DFT results

compound  symmetry  case  measured  functional  computed band gap [eV]
Ti5C2N3  No. 139  +0.5% biaxial strain in the (110) plane  -  PBE  0.00
molybdenum diselenide  -  2D sheet, +2.4% uniaxial strain in its plane, at right angles to a shortest lattice vector  -  PBE  1.37
CdZnS2  P-4m2  -  -  PBE  1.36
calcium fluoride  No. 26  +3.38% shear strain between [100] and [010]  unstrained CaF2 (fluorite, Fm-3m): band gap 12.2 eV (low temperature)  GW (G0W0@PBE)  10.00